DFT results

When tetragonal Be<sub>2</sub>Dy<sub>2</sub>GeO<sub>7</sub> in P-42<sub>1</sub>m (at 300 K) is calculated with r2SCAN meta-GGA, the cubic forces at classical thermal displacements percent of harmonic is 15, the four phonon percent of heat carrying phonons scattering is 9 and the tunnelling percent of conductivity is 8.